Calculated properties

r2SCAN run on NpBeP [P63/mmc] finished: interband contribution to ε_2 at 3 eV = 9.5, interband contribution to ε_2 at 5 eV = 10
r2SCAN run on tetragonal CaBe2Ge2 [P4/nmm] finished: interband contribution to ε_2 at 3 eV = 16, interband contribution to ε_2 at 5 eV = 10
r2SCAN run on La3Pd2Au9 [Immm] finished: interband contribution to ε_2 at 3 eV = 12, interband contribution to ε_2 at 5 eV = 6.6
r2SCAN run on monoclinic Mg2Au4Ga [C2/m] finished: interband contribution to ε_2 at 3 eV = 7.5, interband contribution to ε_2 at 5 eV = 3.2
r2SCAN run on hexagonal Sc3Ru2PtGa3 [P-62m] finished: interband contribution to ε_2 at 0.5 eV = 70, interband contribution to ε_2 at 0.75 eV = 82, interband contribution to ε_2 at 1 eV = 48, interband contribution to ε_2 at 1.25 eV = 29, interband contribution to ε_2 at 1.5 eV = 16, interband contribution to ε_2 at 2 eV = 14
r2SCAN run on monoclinic Y2PtGa2 [C2/m] finished: interband contribution to ε_2 at 3 eV = 9.4, interband contribution to ε_2 at 5 eV = 9.0
r2SCAN run on tetragonal ordered MnNi2Ga0.5Al0.5 [P4/mmm] finished: interband contribution to ε_2 at 0.5 eV = 11, interband contribution to ε_2 at 0.75 eV = 8.7, interband contribution to ε_2 at 1 eV = 8.4, interband contribution to ε_2 at 1.25 eV = 7.5, interband contribution to ε_2 at 1.5 eV = 9.1, interband contribution to ε_2 at 2 eV = 13
r2SCAN run on ScPd5Ge [P4/mmm] finished: interband contribution to ε_2 at 3 eV = 14, interband contribution to ε_2 at 5 eV = 9.0
r2SCAN run on tetragonal Mg2Rh5GaP2 [P4/mbm] finished: interband contribution to ε_2 at 0.5 eV = 55, interband contribution to ε_2 at 0.75 eV = 44, interband contribution to ε_2 at 1 eV = 34, interband contribution to ε_2 at 1.25 eV = 23, interband contribution to ε_2 at 1.5 eV = 20, interband contribution to ε_2 at 2 eV = 14
r2SCAN run on tetragonal BaZn2In2 [P4/nmm] finished: interband contribution to ε_2 at 0.5 eV = 32, interband contribution to ε_2 at 0.75 eV = 23, interband contribution to ε_2 at 1 eV = 21, interband contribution to ε_2 at 1.25 eV = 22, interband contribution to ε_2 at 1.5 eV = 20, interband contribution to ε_2 at 2 eV = 17
r2SCAN run on hexagonal SmRhIn [P-62m] finished: interband contribution to ε_2 at 0.5 eV = 102, interband contribution to ε_2 at 0.75 eV = 61, interband contribution to ε_2 at 1 eV = 32, interband contribution to ε_2 at 1.25 eV = 27, interband contribution to ε_2 at 1.5 eV = 17, interband contribution to ε_2 at 2 eV = 16
r2SCAN run on SrPd2GeSi [I4mm] finished: interband contribution to ε_2 at 3 eV = 8.3, interband contribution to ε_2 at 5 eV = 5.6